Simulation summary

| Formula | Functional | Remark | Result |
|---|---|---|---|
| In0.5Ga0.5As/GaAs0.5625Sb0.4375 on InP(001) | HSE06+SOC | - | conduction band offset E_c(GaAs0.5625Sb0.4375) − E_c(In0.5Ga0.5As) 0.383 eV; valence band offset E_v(In0.5Ga0.5As) − E_v(GaAs0.5625Sb0.4375) -0.344 eV; calculated E_g(In0.5Ga0.5As) 0.652 eV; calculated E_g(GaAs0.5625Sb0.4375) 0.690 eV |
| junction between sodium antimonate and lead titanate, (001) orientation, at the in-plane lattice constant of LSAT | a dielectric-dependent hybrid+SOC | this method failed a lab check: barrier for electrons | conduction band offset E_c(PbTiO3) − E_c(NaSbO3) 0.871 eV |
| GaAs0.5Sb0.5/Al0.9375Ga0.0625As0.4375Sb0.5625 on InP(001) | HSE06+SOC | - | conduction band offset E_c(Al0.9375Ga0.0625As0.4375Sb0.5625) − E_c(GaAs0.5Sb0.5) 0.392 eV; valence band offset E_v(GaAs0.5Sb0.5) − E_v(Al0.9375Ga0.0625As0.4375Sb0.5625) 0.349 eV; calculated E_g(GaAs0.5Sb0.5) 0.741 eV; calculated E_g(Al0.9375Ga0.0625As0.4375Sb0.5625) 1.48 eV |
| Si/Si0.5625Ge0.4375 on Si0.75Ge0.25(001) | HSE06+SOC | - | conduction band offset E_c(Si0.5625Ge0.4375) − E_c(Si) 0.307 eV; valence band offset E_v(Si) − E_v(Si0.5625Ge0.4375) -0.333 eV; calculated E_g(Si) 0.961 eV; calculated E_g(Si0.5625Ge0.4375) 0.936 eV |
| junction between In0.8125Ga0.1875As0.6875P0.3125 and In0.25Al0.6875Ga0.0625As, (001) orientation, at the in-plane lattice constant of InP | HSE06+SOC | - | conduction band offset E_c(In0.25Al0.6875Ga0.0625As) − E_c(In0.8125Ga0.1875As0.6875P0.3125) 0.753 eV; valence band offset E_v(In0.8125Ga0.1875As0.6875P0.3125) − E_v(In0.25Al0.6875Ga0.0625As) 0.218 eV; calculated E_g(In0.8125Ga0.1875As0.6875P0.3125) 0.728 eV; calculated E_g(In0.25Al0.6875Ga0.0625As) 1.70 eV |
| junction between GaAsSb (Sb fraction 0.625) and InAlAs (In fraction 0.1875), (001) orientation, at the in-plane lattice constant of In0.1875Al0.8125As | HSE06+SOC | - | conduction band offset E_c(In0.1875Al0.8125As) − E_c(GaAs0.375Sb0.625) 0.0785 eV; valence band offset E_v(GaAs0.375Sb0.625) − E_v(In0.1875Al0.8125As) 1.17 eV; calculated E_g(GaAs0.375Sb0.625) 0.722 eV; calculated E_g(In0.1875Al0.8125As) 1.97 eV |
| junction between cadmium telluride and HgMgTe (Hg fraction 0.5625), (001) orientation, at the in-plane lattice constant of CdTe | HSE06+SOC | - | conduction band offset E_c(Hg0.5625Mg0.4375Te) − E_c(CdTe) -0.287 eV; valence band offset E_v(CdTe) − E_v(Hg0.5625Mg0.4375Te) -0.0116 eV; calculated E_g(CdTe) 1.27 eV; calculated E_g(Hg0.5625Mg0.4375Te) 0.968 eV |
| junction between SiGe (Ge fraction 0.15625) and SiGe (Ge fraction 0.46875), (001) orientation, at the in-plane lattice constant of Si | HSE06+SOC | - | conduction band offset E_c(Si0.53125Ge0.46875) − E_c(Si0.84375Ge0.15625) 0.122 eV; valence band offset E_v(Si0.84375Ge0.15625) − E_v(Si0.53125Ge0.46875) -0.324 eV; calculated E_g(Si0.84375Ge0.15625) 1.00 eV; calculated E_g(Si0.53125Ge0.46875) 0.799 eV |